crystal, case, method, minimum C-Ir distance [Å], QTAIM (Bader) atomic charge of the C solute [e], normal expansion relative to the clean grain boundary [Å]
C at the Σ9 (221)[1-10] symmetric tilt grain boundary in fcc Ir, "interstitial, 4.51 solute atoms per nm²", DFT (r2SCAN), 2.04, -0.53, 0.17